DFT results

| Compound | Case | Functional | Remark | Wave number (harmonic) [1/cm] | Harmonic wavenumber after deuteration (H → D) [1/cm] |
|---|---|---|---|---|---|
| amorphous SiO2 with 4.1 OH per nm² | band of the O-H stretch of hydrogen-bonded OH bonded to Hf and Si (one mode per cell) at the reacting site before the step O-H* + O-HfBr3* → (O)2HfBr2* + HBr (earlier: HfBr4 binds at O-H and loses Br as HBr), 1.5 nm² cell | r²SCAN+rVV10 | such values missed their lab check in r2SCAN+rVV10; one small patch, and a learned potential made the glass | 3463 | 2521 |